Tl5CmS4 (C2/m)
functional: DFT-HSE06
calculated Eg: 0.9 eV